DFT results

| Crystal | Space group | System | Functional | Calculated E_gap [eV] | experiment |
|---|---|---|---|---|---|
| Sn7Ge3Si2 | P3m1 | - | LAK | 0.00 | - |
| In2GeTe | I-42d | +0.8% (001) biaxial strain | HISS | 0.77 | - |
| Zr3N4 | R-3m | +1.6% biaxial strain in (0001), no Poisson relaxation | DD-RSH-CAM | 2.02 | unstrained Zr3N4 (cubic Th3P4 type, I-43d): band gap 1.6 eV (direct; spectroscopy combined with theory, soft X-ray spectroscopy) |
| BaPtCuGe2 | I-4m2 | - | DFT (PBEsol) | 0.00 | - |
| ZnTlAlSe3Te | P1 | -1.5% biaxial strain in (001), no Poisson relaxation | B3LYP | 1.57 | - |
| Sn2HfGeN4 | Cm | - | HSE06 hybrid DFT | 1.85 | - |
| Ag5Sn | C2 | -1% (100) biaxial strain | r2SCAN meta-GGA | 0.00 | - |
| La3BiSe3 | C2/m | - | HISS | 1.44 | - |
| Pd2Ag2Zn | I4/mmm | - | HISS | 0.00 | - |
| Cd4SSe2Te | R3m | +2% (10-10) biaxial strain | HSE06 hybrid DFT | 0.61 | - |
| CsPbBr3 | R-3c | -1.5% (0001) biaxial strain | HSE06 hybrid DFT | 2.55 | - |
| MgCd3O4 | P-43m | uniaxial strain ∥ [110]: +0.75% | r2SCAN meta-GGA | 0.85 | - |